DFT results

NiPtCoFe$_{3}$ (P4mm, No. 99) by PBEsol+DMFT => maximum long-time d-shell magnetic moment in the paramagnetic phase 2.496 Bohr magnetons, max. d-shell μ$_{inst}$ 2.736 Bohr magnetons
NaLiZnSe2 (P3m1) by SevenNet-0+D3(BJ) (machine-learned potential) (remark: without LO-TO splitting) => maximum zone-center phonon frequency (no LO-TO splitting) 339 cm⁻¹
Y$_{2}$Ca$_{2}$O$_{4}$IBr (P4mm, No. 99) by GGA-PBEsol (remark: doubtful) => hole effective mass m$_{h}$* harmonically averaged over directions 1.534 m_e
BiAg$_{3}$Se$_{4}$ (Pmm2, No. 25) by r²SCAN => V/N 28.4 Å³/atom
LaC$_{2}$ (lanthanum dicarbide) (Fm$\bar{3}$m, No. 225) by GGA-PBEsol => density of states N(E) averaged over approximately E$_{F}$ ± 0.2 eV 0.889 states/eV per atom, ⟨v$_{F}$⟩ 5.105 10⁵ m/s
CuCo (Pmma, No. 51), under 20 GPa by r2SCAN-L => density of states N(E) averaged over approximately E$_{F}$ ± 0.2 eV 0.800 states/eV per atom, ⟨v$_{F}$⟩ 2.983 10⁵ m/s, near-E$_{F}$ spin polarization -61.79 %, maximum local spin moment 1.619 Bohr magnetons
Zr3AlTe (Cmcm) by GGA-PBEsol => density of states N(E) averaged over approximately E$_{F}$ ± 0.2 eV 0.742 states/eV per atom, modulus of rigidity (Hill average) 31.68 GPa, isotropic Young's modulus in the Voigt–Reuss–Hill (VRH) scheme 84.59 GPa, Poisson's ratio (Hill) 0.335, longitudinal wave speed c$_{L}$ in a polycrystal 4.594 km s⁻¹, transverse acoustic velocity v$_{T}$ in polycrystalline form 2.288 km s⁻¹
ZnCu$_{3}$Ca$_{4}$ (Pmm2, No. 25) by SevenNet-0 (machine-learned potential) => ΔE$_{f}$ -0.17 eV/atom